Computed values

DD-r²SCANH run on Sr₃Sn₂O₇ (Cmmm), on the lattice of Ba3Sn2O7 finished: calculated E_gap = 4.61 eV
DFT (LDA) run on Mg2Cu3S4Te (R3m), -1.5% uniaxial strain along [0001] finished: calculated E_gap = 0.00 eV
r²SCAN+rVV10 run on Sn₂Pb₃Si₃ (Cmm2), +1% biaxial strain in the (001) plane finished: calculated E_gap = 0.00 eV
DFT-HSE06 run on SrCu₂O₂ (I4₁/amd), +1% uniaxial strain along [001] finished: calculated E_gap = 3.16 eV; vs observed: unstrained SrCu2O2 (I41/amd): band gap = 3.3 eV (298 K)
B3LYP run on Y₃NbO₇ (Cmcm) finished: calculated E_gap = 4.70 eV
DFT (LDA) run on ordered Sc₀.₅Al₀.₅N (R3̄m), +3% biaxial strain in the (0001) plane, other dimensions held finished: calculated E_gap = 0.41 eV
r²SCANh run on HgCd4STe4 (R3m), -0.8% biaxial strain in the (0001) plane finished: calculated E_gap = 0.75 eV
rSCAN run on CaAl₂C₂ (P3̄m1) finished: calculated E_gap = 1.08 eV